Computed values

amorphous mixed oxide of indium, gallium and zinc in the atomic proportions 1:3:2, 12 O atoms (those within 4 Å of the defect) at interstitial H (charge -1; as H on metal; nearest metals Zn at 1.8 Å, In at 2.0 Å, Zn at 2.6 Å, Ga at 2.8 Å and Ga at 2.9 Å) by DFT (r2SCAN) (remark: not checked against measurements; a learned potential made the glass; usually not the lowest form at this charge; without the cell's charged background, about 0.2 eV higher per unit of positive charge) -> average initial-state O 1s core-level binding energy shift relative to the same atoms in the defect-free structure -0.26 eV
amorphous In-Ga-Zn oxide (In:Ga:Zn = 1:4:1), 13 O atoms (those within 4 Å of the defect) at an O vacancy (charge 0; the missing O was bonded to 2 Ga and 1 Zn; nearest metals Ga at 1.6 Å, Zn at 1.7 Å, Ga at 2.2 Å, Ga at 2.6 Å and In at 3.3 Å) by DFT (r2SCAN) (remark: not checked against measurements; a learned potential made the glass) -> average initial-state O 1s core-level binding energy shift relative to the same atoms in the defect-free structure 0.06 eV
amorphous indium-gallium oxide (2:1 In:Ga), 15 O atoms (those within 4 Å of the defect) at an O vacancy holding one H (charge -1; as H on metal; the missing O was bonded to 1 In and 2 Ga; nearest metals In at 1.5 Å, Ga at 2.1 Å, Ga at 2.1 Å, In at 3.2 Å and Ga at 3.4 Å) by DFT (r2SCAN) (remark: not checked against measurements; a learned potential made the glass; the structure isn't a minimum in HSE06; it may ionize in a larger cell; metals trap two of the electrons, and in HSE06 such forms are almost never as stable as charge +1; without the cell's charged background, about 0.2 eV higher per unit of positive charge) -> average initial-state O 1s core-level binding energy shift relative to the same atoms in the defect-free structure -0.08 eV
amorphous mixed oxide of indium, gallium and zinc in the atomic proportions 4:1:1, 11 O atoms (those within 4 Å of the defect) at an O vacancy (charge +2; the missing O was bonded to 3 In and 2 Zn; nearest metals In at 2.3 Å, Zn at 2.5 Å, In at 2.5 Å, Zn at 2.5 Å and In at 2.6 Å) by DFT (r2SCAN) (remark: not checked against measurements; a learned potential made the glass; includes a lasting rearrangement of the glass; without the cell's charged background, about 0.2 eV higher per unit of positive charge) -> average initial-state O 1s core-level binding energy shift relative to the same atoms in the defect-free structure 0.22 eV
amorphous indium-gallium oxide (1:5 In:Ga), 14 O atoms (those within 4 Å of the defect) at an O vacancy holding one H (charge +1; as H on metal; the missing O was bonded to 3 Ga; nearest metals Ga at 2.0 Å, Ga at 2.1 Å, Ga at 2.2 Å, In at 3.5 Å and In at 3.7 Å) by DFT (r2SCAN) (remark: not checked against measurements; a learned potential made the glass; without the cell's charged background, about 0.2 eV higher per unit of positive charge) -> average initial-state O 1s core-level binding energy shift relative to the same atoms in the defect-free structure 0.07 eV
amorphous In-Ga-Zn oxide (In:Ga:Zn = 3:1:2), 12 non-hydroxyl O atoms (those within 4 Å of the defect) at interstitial H (charge -1; as a hydroxyl; nearest metals Ga at 2.3 Å, In at 2.6 Å, In at 2.8 Å, In at 2.8 Å and Ga at 3.0 Å) by DFT (r2SCAN) (remark: not checked against measurements; a learned potential made the glass; it may ionize in a larger cell; metals trap two of the electrons, and in HSE06 such forms are almost never as stable as charge +1; without the cell's charged background, about 0.2 eV higher per unit of positive charge) -> average initial-state O 1s core-level binding energy shift relative to the same atoms in the defect-free structure -0.02 eV
amorphous indium-gallium oxide (1:2 In:Ga), 11 O atoms (those within 4 Å of the defect) at interstitial H (charge -1; as H on metal; nearest metals Ga at 1.6 Å, In at 1.9 Å, Ga at 2.9 Å, Ga at 3.3 Å and In at 3.6 Å) by DFT (r2SCAN) (remark: not checked against measurements; a learned potential made the glass; usually not the lowest form at this charge; without the cell's charged background, about 0.2 eV higher per unit of positive charge) -> average initial-state O 1s core-level binding energy shift relative to the same atoms in the defect-free structure 0.00 eV
amorphous mixed oxide of indium, gallium and zinc in the atomic proportions 1:3:6, 12 O atoms (those within 4 Å of the defect) at an O vacancy (charge 0; the missing O was bonded to 1 Ga and 3 Zn; nearest metals Zn at 1.4 Å, Ga at 1.6 Å, Zn at 2.4 Å, Zn at 2.6 Å and Zn at 3.3 Å) by DFT (r2SCAN) (remark: not checked against measurements; a learned potential made the glass; includes a lasting rearrangement of the glass) -> average initial-state O 1s core-level binding energy shift relative to the same atoms in the defect-free structure -0.11 eV
amorphous mixed oxide of indium, gallium and zinc in the atomic proportions 3:2:1, 10 non-hydroxyl O atoms (those within 4 Å of the defect) at interstitial H (charge -1; as a hydroxyl; nearest metals Ga at 2.6 Å, Ga at 2.6 Å, In at 2.6 Å, Ga at 2.6 Å and In at 2.7 Å) by DFT (r2SCAN) (remark: not checked against measurements; a learned potential made the glass; it may ionize in a larger cell; metals trap two of the electrons, and in HSE06 such forms are almost never as stable as charge +1; without the cell's charged background, about 0.2 eV higher per unit of positive charge) -> average initial-state O 1s core-level binding energy shift relative to the same atoms in the defect-free structure -0.05 eV
amorphous mixed oxide of indium, gallium and zinc in the atomic proportions 1:1:2, 12 O atoms (those within 4 Å of the defect) at an O vacancy holding one H (charge -1; as H on metal; the missing O was bonded to 2 In and 2 Zn; nearest metals Zn at 1.7 Å, Zn at 2.0 Å, In at 2.1 Å, In at 2.1 Å and In at 3.1 Å) by DFT (r2SCAN) (remark: not checked against measurements; a learned potential made the glass; it may ionize in a larger cell; metals trap two of the electrons, and in HSE06 such forms are almost never as stable as charge +1; without the cell's charged background, about 0.2 eV higher per unit of positive charge) -> average initial-state O 1s core-level binding energy shift relative to the same atoms in the defect-free structure -0.22 eV
amorphous indium-gallium oxide (1:1 In:Ga), 13 non-hydroxyl O atoms (those within 4 Å of the defect) at interstitial H (charge +1; as a hydroxyl; nearest metals Ga at 2.5 Å, In at 2.6 Å, In at 2.9 Å, Ga at 3.1 Å and Ga at 3.2 Å) by DFT (r2SCAN) (remark: not checked against measurements; a learned potential made the glass; without the cell's charged background, about 0.2 eV higher per unit of positive charge) -> average initial-state O 1s core-level binding energy shift relative to the same atoms in the defect-free structure 0.10 eV
In2O3 in the amorphous phase, 19 O atoms (those within 4 Å of the defect) at an O vacancy with one H 3.3 Å away (charge -1; as H on metal; the missing O was bonded to 3 In; the metals nearest to the vacant site are In at 1.4 Å, In at 1.9 Å, In at 2.3 Å, In at 3.1 Å and In at 3.8 Å) by DFT (r2SCAN) (remark: not checked against measurements; a learned potential made the glass; metals trap two of the electrons, and in HSE06 such forms are almost never as stable as charge +1; without the cell's charged background, about 0.2 eV higher per unit of positive charge) -> average initial-state O 1s core-level binding energy shift relative to the same atoms in the defect-free structure -0.07 eV